With DFT (PBEsol), we obtain for Sn-site Cu (Cu_Sn) in rock-salt SeSn [#225] (1 in 16) a substitution energy E_sub of 1.20 eV.
Calculations on Mg substituting for Ti in TiNi2Cu [Pmmn] (1 in 8) with DFT (r2SCAN) yield a substitution energy E_sub of 1.36 eV.
Calculations on Y-site La (La_Y) in RhSbY [#216] (1 in 8) with PET-MAD-S 1.6 (machine-learned potential) yield a substitution energy E_sub of 0.00 eV.
Calculations on Cu-site Sc (Sc_Cu) in Al₃Cu₂ [#164] (1 in 18) with DFT (PBEsol) yield a substitution energy E_sub of 1.80 eV.
Calculations on Se-site Pb (Pb_Se) (site 2 of 2) in 2H epsilon-GaSe (1 in 16) with hybrid DFT (HSE06) (remark: doubtful: it includes the strain energy of another functional's geometry) yield a substitution energy E_sub of 3.28 eV.
Calculations on Be-site Al (Al_Be) in Be₂LiNaP₂ [#164] (1 in 8) with DFT (PBEsol) yield a substitution energy E_sub of 0.86 eV.
With DFT (r2SCAN), we obtain for O-site S (S_O) in At₂H₄MgO₂ [#12] (1 in 8) a substitution energy E_sub of 3.30 eV.
Calculations on Ge substituting for Si (5-fold site) in YIrSi3 [I4mm] (1 in 15) with rMS-RPBEl (remark: doubtful: it includes the strain energy of another functional's geometry) yield a substitution energy E_sub of 0.17 eV.
Calculations on Pb substituting for Ti in tetragonal SrTiO3 [I4/mcm] (1 in 8) with BEEF-vdW yield a substitution energy E_sub of 7.94 eV.
Calculations on Ni-site Fe (Fe_Ni) in BNi₂Sc [#153] (1 in 18) with hybrid DFT (HSE06) (remark: doubtful: it includes the strain energy of another functional's geometry) yield a substitution energy E_sub of 2.28 eV.
Calculations on La-site Mo (Mo_La) in 3R-CuLaO₂ (1 in 13) with DFT (r2SCAN) (remark: doubtful: it includes the strain energy of another functional's geometry) yield a substitution energy E_sub of 5.97 eV.
With r2SCAN+rVV10, we obtain for Pd-site Ni (Ni_Pd) (site 3 of 3) in AsPd₄Sn₃Sr₂ [#115] (1 in 16) (remark: doubtful: it includes the strain energy of another functional's geometry) a substitution energy E_sub of 0.59 eV.
With r2SCAN+D3(BJ), we obtain for Ga-site Al (Al_Ga) in F₆GaTl [#148] (1 in 4) a substitution energy E_sub of -3.74 eV.
With PET-OMat-S (machine-learned potential), we obtain for B substituting for Zn (site 2 of 2) in CdHgZn2Te4 [R3m] (1 in 8) a substitution energy E_sub of 3.27 eV.
With r2SCAN+rVV10, we obtain for P-site Te (Te_P) (site 1 of 2) in CaP [#189] (1 in 18) (remark: doubtful) a substitution energy E_sub of 0.59 eV.
With DFT (PBEsol), we obtain for Ti substituting for Ca (4-fold site) in Ca5Pd2 [P-1] (1 in 20) a substitution energy E_sub of 1.27 eV.
With DFT (r2SCAN), we obtain for Nb-site W (W_Nb) in β-CNb₂ (1 in 18) a substitution energy E_sub of 0.53 eV.
With DFT (r2SCAN), we obtain for Ir substituting for Co in Hf2MnCo3 [R-3m] (1 in 12) a substitution energy E_sub of -1.17 eV.
Calculations on Mn substituting for Fe in Fe3Ge [Pm-3m] (1 in 24) with PET-OMat-S (machine-learned potential) yield a substitution energy E_sub of -0.07 eV.
Calculations on Rh-site Pb (Pb_Rh) in BO₃Rh [#167] (1 in 8) with hybrid DFT (HSE06) (remark: doubtful: it includes the strain energy of another functional's geometry) yield a substitution energy E_sub of 2.28 eV.
With DFT (PBEsol), we obtain for Cr-site Nb (Nb_Cr) in CrV₇ [#139] (1 in 4) a substitution energy E_sub of 0.46 eV.
With r2SCAN+D3(BJ)-ATM, we obtain for Te-site Nb (Nb_Te) in O₃Te [#182] (1 in 12) a substitution energy E_sub of -5.11 eV.
Calculations on Sb-site Pb (Pb_Sb) in As₂BaSb [#12] (1 in 8) with DFT (PBEsol) yield a substitution energy E_sub of 0.24 eV.
Calculations on As-site Si (Si_As) (next to 1 Al and 3 Ga) in Al₄As₃Ga₂N₃ [#156] (1 in 9) with DFT (r2SCAN) yield a substitution energy E_sub of 1.00 eV.